TaCu2Al (P4/mmm)
functional: GGA-PBEsol
elastic stiffness coefficient c<sub>13</sub>: 142.7 GPa
elastic stiffness coefficient c<sub>33</sub>: 201.3 GPa
elastic stiffness coefficient c<sub>44</sub>: 126.1 GPa
ν<sub>VRH</sub>: 0.315
isotropic aggregate V<sub>P</sub>: 5.067 km/s
v<sub>t</sub> (polycrystal): 2.633 km/s